First-principles data

When Bi₂OS₂ (P4/nmm) is calculated with an optimally tuned hybrid (PBE-based), the tuned SR EXX fraction is 22.8 % and the Wannier spread Ω of the orbital used for tuning is 2.79 Å². When K₃Sn₃Sb₂As (Cmc2₁) is calculated with an optimally tuned hybrid (PBE-based), the tuned SR EXX fraction is 29.3 % and the Wannier spread Ω of the orbital used for tuning is 6.10 Å². We ran an optimally tuned hybrid (PBE-based) on LiBiO₂ (Ibam) and found that its tuned SR EXX fraction is 27.8 % and its Wannier spread Ω of the orbital used for tuning is 1.02 Å². When Bi2O2S (Pnnm) is calculated with an optimally tuned hybrid (PBE-based), the tuned SR EXX fraction is 19.9 % and the Wannier spread Ω of the orbital used for tuning is 3.31 Å².